DFT results

Calculations on Ga12Al6Ge in R-3 with r2SCAN meta-GGA yield a resistivity times mean free path along worst axis of 11.4 ×10⁻¹⁶ Ω m².